DFT results

Within HSE06 on r²SCAN geometries, O_C substitutional defect at a 90° Shockley partial with C core in SiC (silicon carbide) (space group F-43m, No. 216) (Burgers vector 1/6⟨112⟩, line along ⟨110⟩, glide plane (111), core structure: glide set, with the double-period reconstruction, one defect per 12.3 Å of line) (remark: not checked against measurements) is found to have a thermodynamically stable defect charge state at the core, midgap Fermi level of 0.00 e, a stable q (bulk site, E$_{F}$ − E$_{V}$ = E$_{g}$/2) of 2 e, a charge transition level ε(+2/+1) in the bulk, relative to the VBM of 1.88 eV and a charge transition level ε(+1/0) in the bulk, relative to the VBM of 2.18 eV.